At the r2SCAN+rVV10 level, Pb2OI2 (Ibam) shows a volume of 32 Å³/atom.